* the reaction Nb(CH3O)5(g) + Si2Cl6(g) + 1/2 H2(g) → NbSi2(s) + 5 HCHO(g) + 6 HCl(g): rev-vdW-DF2 (remark: this method missed its lab check, putting depositions too far uphill) electronic reaction energy 11.87 eV, reaction free energy with each gas at 1 bar (200 °C) 5.24 eV, reaction free energy with each gas at 1 bar (300 °C) 4.08 eV, reaction free energy with each gas at 1 bar (400 °C) 2.92 eV
* AlN(0001) fully covered by NH2 and NH3 in a 3:1 ratio, one per top Al site, reaction N-H* + Ru(cymene)(chd) → N-Ru(cymene)(chd·H)* (Ru(cymene)(chd) = (1,3-cyclohexadiene)(p-cymene)ruthenium), 1.00 nm² cell: r²SCAN+rVV10 (remark: not checked against measurements; includes a surface proton's move; the polar slab has an unscreened field) reaction energy (from the separated reactants to the adsorbed products, with the surface annealed) 0.39 eV
* TiN(111), with a full layer of O in the places of the next N, and H on one O in three, tricarbonyl(trimethylenemethane)ruthenium adsorbed on a full inhibitor layer of trimethoxy(propyl)silane (bound by Si(nPr)(OMe)3 + H* → SiC5H13O2* + CH4O; 1.8 per nm²), less one molecule per cell,, 1.62 nm² cell: transition-state theory on r²SCAN+rVV10 (remark: not checked against measurements; with estimated vibrations) Arrhenius activation energy of molecular desorption (250 °C) 0.71 eV, log10 of the prefactor of molecular desorption in s⁻¹ (250 °C) 17.6, log10 of the rate constant of molecular desorption in s⁻¹ (150 °C) 9.0, log10 of the rate constant of molecular desorption in s⁻¹ (250 °C) 10.7, log10 of the rate constant of molecular desorption in s⁻¹ (350 °C) 11.8
* amorphous In-Ga-Zn-O (In:Ga:Zn = 1:3:6), O atom (neighbours Zn at 1.90 Å (which has 3 O), Ga at 1.92 Å (4 O), Zn at 2.02 Å (4 O); 2.32 Å from the defect) at an O vacancy (charge +1; the missing O was bonded to 1 Ga and 3 Zn; nearest metals Ga at 1.6 Å, Zn at 2.0 Å, Zn at 2.0 Å, Zn at 2.6 Å and Zn at 3.5 Å): LAK on r²SCAN geometries (remark: a learned potential made the glass; this form is never the stable one in HSE06) net s spin on the atom (in its PAW sphere) 0.006 electrons, net p spin on the atom (in its PAW sphere) 0.057 electrons
* bixbyite In2O3 in Ia-3, N on O's site next to Si on In's site, charge +3, C1 symmetry, atom: the defect's Si, with 4 O and 1 N as neighbours: DFT (r2SCAN) single-atom (Einstein) wavenumber (stiffest axis, with all other atoms held) 586 cm-1, single-atom (Einstein) wavenumber (middle axis, with all other atoms held) 582 cm-1, single-atom (Einstein) wavenumber (softest axis, with all other atoms held) 392 cm-1
* bare Co(0001), reaction Ru(tmm)(CO)3 → Ru(tmm)(CO)2* + CO* (Ru(tmm)(CO)3 = tricarbonyl(trimethylenemethane)ruthenium) at a full inhibitor layer of (dimethylamino)trimethylsilane (bound by SiMe3(NMe2) → SiC5H14N* + ½ H2; 2.0 per nm²), less one molecule per cell,, 1.47 nm² cell, gas at 10 Pa: transition-state theory on r²SCAN+rVV10 (remark: not checked against measurements; from a constrained structure, not a true saddle; with estimated vibrations) log10 of the prefactor of the reaction from the adsorbed state in s⁻¹ (250 °C) 13.1, log10 of the rate constant of the reaction from the adsorbed state in s⁻¹ (250 °C) 11.0
* amorphous TiO2 substrate (OH density 4.1/nm²) after the Ru(EtCp)2 precursor chemisorbs on O-H* and loses one ligand as EtCpH to leave O-Ru(EtCp)*, reaction Ru(EtCp)* + H2 → RuH(EtCp)* + H* (with that H on an atom that held the fragment), 1.46 nm² cell, gas at 10 Pa: transition-state theory on HSE06-D3(BJ)//r²SCAN+rVV10 (remark: not checked against measurements; one patch of a glass that a learned potential made) log10 of the reverse rate constant in s⁻¹ (250 °C) 4.4
* AlRh in Pm-3m, bound Cl–vacancy pair, with the vacancy on the Rh site,, Cl next to 8 Al and 5 Rh: DFT (r2SCAN) (remark: not checked against measurements; the small cell strains the interstitial, raising its energy) binding energy of interstitial Cl to the vacancy (positive if they attract, without zero-point energy) 4.34 eV, binding energy of interstitial Cl to the vacancy (positive if they attract, with zero-point energy) 4.38 eV
* TiCl3* on Al-terminated Al3Ti(110): optB88-vdW//rev-vdW-DF2 (remark: the same calculation in rev-vdW-DF2 missed its lab check on binding energies) harmonic free energy of adsorption at 10 Pa (200 °C) -1.24 eV, harmonic free energy of adsorption at 10 Pa (300 °C) -0.97 eV, harmonic free energy of adsorption at 10 Pa (400 °C) -0.70 eV
* SiH4* on mixed Ru/Si-terminated RuSi(110) (CsCl structure): rev-vdW-DF2 (remark: some starts fell apart, so it may be short-lived) shortest bond from adsorbate Si to surface Ru 2.46 Å, shortest bond from adsorbate H to surface Ru 1.69 Å, longest Si-H bond length within the adsorbate 1.80 Å
* HfO2 in the polar orthorhombic Pca2_1 structure with Y replacing 3.12% and Gd replacing 3.12% of the cations, charge-balanced by vacancies on 1.56% of the O sites, stress-free, one quasi-random Hf30YGdO63 cell: r²SCAN+rVV10 mean static permittivity (at fixed strain) 21.1, static permittivity along the long axis a (at fixed strain) 18.8, static permittivity along b (at fixed strain) 22.4, static permittivity along the polar axis c (at fixed strain) 22.2
* second reaction intermediate of Ge-Sn bond breaking in the wet etching of GeSn by aqueous HF2⁻ (cluster model GeF3-SnH3), 3 further explicit waters, etchant at 1 mol/L, associative path; at this point: adduct: ωB97M-V/SMD//B3LYP-D4 Ge-Sn Wiberg bond order (bond to the leaving group) 0.86, intrinsic atomic orbital charge on the central Ge 1.44 e, intrinsic atomic orbital charge on the leaving Sn 0.46 e
* lithium–germanium neutral-atom pair in isolation, lowest electronic state found, relative to the separate atoms: scalar-relativistic LDA (remark: not checked against measurements) interaction energy (0.07 Å apart) 11629.8 eV, interaction energy (0.1 Å apart) 6804.9 eV, interaction energy (0.125 Å apart) 4739.6 eV, interaction energy (0.15 Å apart) 3445.5 eV, interaction energy (0.2 Å apart) 1964.7 eV, interaction energy (0.25 Å apart) 1208.2 eV
* the aqueous half-reaction [Cu(C2H3O2)2(H2O)3] + e⁻ ⇌ [Cu(C2H3O2)2]⁻ + 3 H2O, ligand, in any protonation state: acetate: r²SCAN-D4/SMD//B3LYP-D4 with no outer waters and a literature proton hydration energy (remark: the same calculation in ωB97M-V/SMD missed its lab check; the method's mean absolute error on like measurements is 0.26 V) standard reduction potential vs SHE -0.04 V
* 3-atom iridium cluster on the bare (001) face of β-Mo2N, lowest form found, unreacted with the surface: RPBE (remark: the same calculation in r2SCAN+rVV10 missed its lab check; rests on an intact structure that is metastable against reacting with the surface) binding energy per atom against isolated adatoms (positive if bound) -0.10 eV, energy to detach one atom as an isolated adatom 0.70 eV, energy per atom relative to the bulk metal 0.97 eV, binding energy per atom against free atoms (positive if bound) 5.56 eV
* gas-phase dissociation IrMe(CO) → IrMe + CO: B2GP-PLYP-D3(BJ)//ωB97X-D3(BJ) (remark: not checked against measurements; includes a large, rough spin-orbit shift) bond dissociation energy at 0 K 2.50 eV